Calculated properties

formula; space group; system; method; remark; surface energy [J/m²]
tetragonal PdCoTi2; P4/mmm; (1 1 0) slab, 5.9 Å thick film; MACE-MPA-0 (machine-learned potential); -; 1.77
EuCrO4; I41/amd; (110) surface, 7.7 Å film; MACE-MPA-0 (machine-learned potential); -; 0.62
Sc5SeS5; C2/m; (100) surface, 10.9 Å film; DFT-LDA; doubtful: it includes the strain energy of another functional's geometry; 1.78
tetragonal AlRuMo; I4mm; (1 1 0) slab, 6.2 Å thick film; DFT-LDA; doubtful: it includes the strain energy of another functional's geometry; 2.76